| compound | space group | system | theory | result |
|---|---|---|---|---|
| PtZnSr₃O₆ | R3̄c, #167 | cadmium substitutional on zinc, on 1 of 4 sublattice sites | r2SCAN+rVV10 | substitutional energy 0.5 eV |
| (100) Sc₅GeS₄ surface | I4/m, #87 | film thickness 8.2 Å | DFT-PBEsol | γ_surf 1.0 J/m^2 |
| (010) ZnFrI₃ surface | Cmc2₁, #36 | film thickness 14.7 Å | DFT-PBEsol | valence band maximum below the vacuum level 5.9 eV |
| RuV | - | thin film exposing the (110) face, ~8 Å thick | DFT-HSE06 | calculated electronic band gap 0.0 eV |